{"formula": "Sc5C", "sg": "R-3m", "xc": "MACE-MPA-0 (machine-learned potential)", "bulk modulus [GPa]": 58}
{"formula": "Pd3V", "sg": "Pm-3m, No. 221", "xc": "WC", "remark": "doubtful", "mean Fermi velocity [10⁵ m/s]": 2.084}
{"formula": "L12 HfIr3", "xc": "DFT (LDA)", "elastic constant C44 [GPa]": 236.7, "Poisson's ratio (Hill average)": 0.269, "longitudinal speed of sound in a polycrystal [km/s]": 5.141, "transverse speed of sound in a polycrystal [km/s]": 2.888, "elastic Debye temperature [K]": 389.6}
{"formula": "C14 Mn2Zr", "sg": "P6_3/mmc, No. 194", "case": "spins ferromagnetic", "xc": "DFT-PBEsol", "density of states within about 0.4 eV of the Fermi level [states/eV per atom]": 1.282, "spin polarisation near the Fermi level [%]": 12.77, "largest spin moment on one atom [μB]": 0.874}
{"formula": "CoIrRu", "sg": "P3m1, No. 156", "case": "at 12 GPa", "xc": "BEEF-vdW", "remark": "doubtful", "volume [Å³ per atom]": 12.8}
{"formula": "CdGeRb2Te4", "sg": "I-42m, No. 121", "case": "on the lattice of Cs2CdGeTe4", "xc": "DFT-HSE06", "mean distance to the nearest neighbour [Å]": 2.932, "mean distance from the Rb site to its 10 nearest neighbours [Å]": 3.924}
{"formula": "CuNiPdSb", "sg": "Pmmm, No. 47", "xc": "DFT (LDA)", "bulk modulus [GPa]": 179}
{"formula": "Ga3Al3P4N2", "sg": "P3m1", "xc": "DFT-r2SCAN", "electron effective mass [electron masses]": 0.19}